At the RPBE//rev-vdW-DF2 level, H$_2$O* → OH* + H* on Ru(10-15) with 1.2 2,4-dimethylpentadienyl ligands per nm² preadsorbed (1.69 nm² cell, dmpd: 2,4-dimethylpentadienyl) (remark: the clean surface's cell may differ in width) shows a ΔE$_a$,app (covered − clean), with gas-phase reference states of 0.09 eV.
According to HSE, an Ag substitutional on Zr in monoclinic ZrO$_2$ (charge 0, spin 1/2, about C1 symmetry) (remark: a lower, rearranged state exists) has a total spin-up minus spin-down population of the Ag atoms of 0.00 electrons, a total spin-up minus spin-down population of the O atoms of 1.03 electrons and a total spin-up minus spin-down population of the Zr atoms of -0.03 electrons.
According to r²SCAN, Cr at an interstitial site in α-quartz GeO$_2$ (in the lowest form on its migration path) (remark: a rival form or path lies close; the supercell may bias an open shell's anisotropy; not checked against measurements) has a lowest diagonal component of the elastic dipole tensor in its principal axes, for charge state +3 and a Fermi level at the valence band edge (positive if it swells the crystal) of -2.6 eV, an intermediate principal double-force moment of the defect (elastic dipole, positive = expansive), charge +3, Fermi level at the top of the valence band of 0.1 eV and a largest principal elastic dipole component, q = +3, Fermi level referenced to and set at the VBM (positive sign for lattice dilation) of 2.1 eV.
At the HSE level, La on Hf's site next to interstitial H in HfSiO4 (I41/amd) (charge +2, spin 1, about C1 symmetry, nucleus: Hf with 8 O at 2.03 to 2.30 Å, 2.09 Å from the atom with the most spin) (remark: the defect's images may have set the spin's place; the isotropic part lacks core polarization) shows an isotropic component of the ¹⁷⁷Hf hyperfine tensor of -8.98 MHz and a dipolar ¹⁷⁷Hf hyperfine coupling constant T (A∥ = a$_{iso}$ + 2T) of -0.31 MHz.
At the harmonic transition-state theory on r²SCAN+rVV10//rev-vdW-DF2 level, the reaction MoHCp(CO)3* + H* → MoH(CO)3* + CpH* on Mo(110) precovered with 11.4 H per nm² (1.75 nm² cell) (remark: the same calculation in rev-vdW-DF2 missed its lab check on clean surfaces' barriers; it may split as it lands; the barrier may be far too high, as the path may not begin at the reactant's lowest pose; the path's real top is probably higher; only an estimate, as no saddle converged; may be too fast, as any rise to the separated fragments isn't counted) shows a lg(k$_f$/s⁻¹) at 200 °C, site-normalised, unit coverages of -34.7, a lg(k$_f$/s⁻¹) at 300 °C, site-normalised, unit coverages of -26.1 and a lg(k$_f$/s⁻¹) at 400 °C, site-normalised, unit coverages of -20.1.
At the harmonic transition-state theory on r²SCAN+rVV10//rev-vdW-DF2 level, the reaction Pt(Cp)* + O* → Pt(cyclo[CCHCHCHCH])* + OH* on Pt(111) (remark: the same calculation in rev-vdW-DF2 missed its lab check on barriers; an adsorbate's ring lies on the surface, and has nearly left its metal) shows a log10 k$_b$ (s⁻¹ per site, unit coverages) at 300 °C of 4.2.
At the harmonic transition-state theory on RPBE//rev-vdW-DF2 level, Rh(acac)(CO)$_2$(a) → Rh(CH$_3$C(O)CHC(CH$_2$)O)(CO)$_2$(a) + H(a) over Rh(211) with 5.6 nm⁻² of preadsorbed Al (1.78 nm² cell, acac: acetylacetonate) (remark: it may split as it lands; may be too fast, as any rise to the separated fragments isn't counted) shows a log10 of the forward rate constant in s⁻¹ at 200 °C of -0.5, a log10 of the forward rate constant in s⁻¹ at 300 °C of 1.8 and a log10 of the forward rate constant in s⁻¹ at 400 °C of 3.4.
At the LDA on r²SCAN+rVV10 geometries level, a shorted capacitor of polar (Pca21) Hf0.5Zr0.5O2 (001) between Ti-ended TiN(111) electrodes (8 cation planes thick, ordered alloy, rock-salt TiN strained to fit the film, single domain, polarization counted from cubic fluorite, with Sn in place of all the outermost cations at its top interface, at the bottom electrode) (remark: the same calculation in r2SCAN+rVV10 missed its lab check; an interface reacted; includes any change in the interface's bonding) shows an n-type SBH difference between polarization states (away from minus toward the electrode) of 0.33 eV.
According to r²SCAN on HSE06 geometries, a pair made of Cu at an interstitial site and a Lu substitutional on Hf in m-HfO$_2$ (charge -1, spin 1/2, about C1 symmetry, nucleus: Lu with 7 O at 2.20 to 2.31 Å and 1 Cu at 2.64 Å, part of the defect, 2.64 Å from the atom with the most spin) (remark: this charge is never the stable one) has a Voronoi spin population of the atom of 0.001 electrons.
According to r²SCAN+rVV10, an antiparallel bilayer of GaSe-type AlS with its upper layer shifted 5/6 of the cell's long diagonal from AbbA AccA stacking (sites lettered from the bottom, anions in capitals, AbbA BaaB is at 1/3) (remark: not checked against measurements) has a ΔE relative to AbbA BaaB stacking of 35.67 meV per unit cell and a distance from the top atomic plane of the lower layer to the bottom atomic plane of the upper layer of 3.580 Å.
According to LDA, polar orthorhombic (Pca21) HfO2 with Y on 12.5% of the cation sites and compensating vacancies on 3.12% of the O sites ((111) film at -2% biaxial strain, one quasi-random Hf28Y4O62 cell) (remark: not checked against measurements) has a mean strain-clamped static permittivity, electronic plus ionic of 21.2, a static dielectric constant normal to the film at fixed strain of 22.0, a tr(ε$_∞$)/3 of 5.01, a κ along the long axis a (static, fixed strain) of 18.8, a static dielectric tensor component ε$_{22}$ at constant strain of 22.1 and a polar-axis (c) static dielectric constant, strain-clamped of 22.7.
At the LAK on r²SCAN geometries level, an In atom (bonded to 5 O; 3.81 Å from the defect) at an O vacancy with one H 4.3 Å away (charge +1; as H on metal; the missing O was bonded to 3 Ga and 1 Zn; the metals nearest to the vacant site are Ga at 2.1 Å, Zn at 2.2 Å, Ga at 2.4 Å, Ga at 2.5 Å and Ga at 3.1 Å) in low-density a-InGaZnO$_4$ (ρ = 5.53 g/cm³) (remark: such values missed their lab check, which had only other elements; a learned potential made the glass; the structure isn't a minimum in HSE06) shows a ¹¹⁵In quadrupolar coupling constant C_Q of 116 MHz.
According to rev-vdW-DF2, the reaction Al(acac)Cl2* → Al(acac)Cl* + Cl* on Al/Cu-terminated η2-CuAl(001) (axes b < c < a) (acac: acetylacetonate) (remark: this method puts whole depositions too far uphill) has a ΔE$_{rxn}$ (species adsorbed separately) of -0.25 eV.
At the RPBE//rev-vdW-DF2 level, the reaction Ir(hfac)(CO)2* → Ir(hfac)(CO)* + CO* on Ir(111) precovered with 7.4 Si per nm² (1.61 nm² cell, hfac: hexafluoroacetylacetonate) (remark: the surface itself rearranges; the barrier may be too high, as the path starts above the reactants' lowest state) shows an E$_a$ from the adsorbed reactant of 1.49 eV.
At the transition-state theory with Eckart tunneling on ωB97M-V//ωB97X-D3(BJ) level, the gas-phase protolysis SiF4 + PH3 → PH2SiF3 + HF (remark: this method missed its lab check on rates) shows a log10 of the per-collision reaction probability at 100 °C in the high-pressure limit of -36.6, a log10 of the per-collision reaction probability at 200 °C in the high-pressure limit of -29.7, a log10 of the per-collision reaction probability at 300 °C in the high-pressure limit of -25.1 and a log10 of the per-collision reaction probability at 400 °C in the high-pressure limit of -21.8.
At the ωB97X-D3(BJ) level, the transition state of the gas-phase abstraction MoH2(EtCp)2 + H → MoH2(cyclo[C(CHCH3)CHCHCHCH])(EtCp) + H2 (doublet path) shows a r_C–H (breaking bond) of 1.32 Å, an order of the breaking carbon-hydrogen bond from Mayer analysis of 0.49, an interatomic distance of the nascent H-H bond of 0.96 Å and a H-H Mayer bond order (forming bond) of 0.49.